Computed values

At the B3LYP-D4/C-PCM with 12 explicit outer waters level, aqueous [V(C2O4)(H2O)4]⁺ (octahedral, triplet, ligand bound by 2 carboxyl O; ligand, in any protonation state: oxalate) shows an average bond distance between V and the carboxyl O of the ligand of 2.003 Å, a V–water bond distance (avg.) of 2.041 Å, a total number of HBs donated to the outer solvating waters of 8 and a number of solute–outer water hydrogen bonds with the solute as acceptor of 4.